Simulation summary

1. Ir6CoGa5 in Immm, neutral Ga vacancy (site 3 of 3), 24-atom cell: DFT (PBEsol) density of electronic states g(E) within roughly 0.4 eV on either side of the Fermi level 0.578 states/eV per atom, spin polarization near the Fermi level -28.79 %, total magnetization of the cell 4.765 μ_B, maximum local spin moment 1.769 μ_B
2. TiZr₅N₆ in C2/m, neutral V_Zr (site 2 of 3), calculated in a cell of 36 atoms: DFT (PBEsol) density of electronic states g(E) within roughly 0.4 eV on either side of the Fermi level 0.330 states/eV per atom